Calculated properties

hybrid DFT (HSE06) gives a defect pair of an Al-for-Si substitution and a Mg-for-Si substitution in alpha-quartz silicon(IV) oxide (energetically preferred configuration in each charge state) (remark: the pair may not be bound; the supercell may bias an open shell's anisotropy; depends on the cell's size; its two charges lie on unlike sites or axes; not checked against measurements) an ε(-1/-2) − E_VBM at ΔV/V = -1.5% (hydrostatic) of 3.366 eV, an ε(-1/-2) − E_VBM at ΔV/V = +1.5% (hydrostatic) of 3.426 eV, a thermodynamic transition level ε(-1/-2) relative to the valence band maximum under -2% biaxial strain in the (001) plane of 3.264 eV, a thermodynamic transition level ε(-1/-2) relative to the valence band maximum under +2% biaxial strain in the (001) plane of 3.536 eV, an ε(-1/-2) − E_VBM for the lowest-energy orientation under [100] uniaxial stress at -1% strain of 3.390 eV and an ε(-1/-2) − E_VBM for the lowest-energy orientation under [100] uniaxial stress at +1% strain of 3.429 eV.

ωB97X-D3(BJ) predicts that the first-order saddle point on the gas-phase protolysis pathway from HfCl3F + HCl to HfCl4 + HF (singlet-state reaction) has a bond-forming H···F distance of 1.19 angstrom and a forming-bond H-F Mayer BO of 0.39.

RPBE//rev-vdW-DF2 predicts that CH2CH2OH(ads) on Ru(0001) with an initial acetylacetonate coverage of 2.5 per nm² (1.59 nm² cell, acac: acetylacetonate) (remark: the same calculation in rev-vdW-DF2 missed its lab check on clean surfaces) has a formation energy (gas-phase references: CH4, H2O, H2) of 2.79 eV.

r2SCAN ΔSCF on r2SCAN+rVV10 geometries gives a C atom (in C7H11HfN; bonded to H, 2 C and Hf; one of 5 alike) of the adsorbed product of the step O-H* + O-Hf(C5H5)(NMe2)2* → (O)2Hf(C5H5)(NMe2)* + HNMe2 (earlier: HfCp(NMe2)3 binds at O-H and loses NMe2 as HNMe2) on hydroxylated monoclinic HfO2(001), with 7.6 bridging OH per nm² (coverage 0.95 per nm²) (remark: not checked against measurements; the product may have lower forms) a BE(C 1s) − BE(C 1s of C bonded to H, 2 C and Hf in gaseous HfCp(NMe2)3) of -0.14 eV, an initial-state part of the C 1s shift (relative to C bonded to H, 2 C and Hf in gaseous HfCp(NMe2)3) of 0.72 eV and a ΔE_FS, final-state contribution to the C 1s BE shift relative to C bonded to H, 2 C and Hf in gaseous CpHf(NMe2)3 of -0.86 eV.

DFT (r2SCAN) gives Ag at the (114)[1-10] Σ9 STGB of fcc Cu (areal solute density 0.92 atoms/nm²) (remark: this method missed its lab check; a lower structure may exist) a segregation energy at the most stable site, relative to the most stable site in bulk Cu (negative = bound) of -0.50 eV.

harmonic transition-state theory on r2SCAN+rVV10//rev-vdW-DF2 predicts that the elementary step CHCCH* + * → CHC* + CH* on Ir(100) (remark: the same calculation in rev-vdW-DF2 missed its lab check on barriers) has a log10 of the forward rate coefficient in s⁻¹ at 200 °C of 2.8, a log10 of the forward rate coefficient in s⁻¹ at 300 °C of 4.5, a log10 of the forward rate coefficient in s⁻¹ at 400 °C of 5.8 and a common logarithm of the rate constant of the back reaction in s⁻¹ per site, at 300 °C and unit coverages of -4.0.

rev-vdW-DF2 predicts that Si2Cl6 on PF3-covered, Si-terminated CoSi2(111) (PF3 coverage 1.8 nm⁻²) (periodic surface cell of 1.12 square nanometres) has a sum of net atomic Bader charges over the adsorbate of -0.03 e, a Δφ on adsorption of -0.15 eV and a wavenumber of the stiffest harmonic adsorbate mode of 589 1/cm.

PBEsol (partly with r2SCAN force constants) + T-matrix and Boltzmann transport gives a Rh-for-C substitution in 4H-carborundum (4H phase, Rh displaced from the quasi-cubic C site on relaxation, -1 charge state, without phonon-electron scattering, isotropic average) (remark: the same calculation in r2SCAN missed its lab check on dopants that give free carriers; the defect's scattering is probably a little low; from a small supercell, whose images affect the defect strongly) a defect concentration n_d that lowers κ_L by 10% at 300 K of 8.7e+17 cm⁻³ and a defect concentration n_d that lowers κ_L by 50% at 300 K of 2.8e+19 cm⁻³.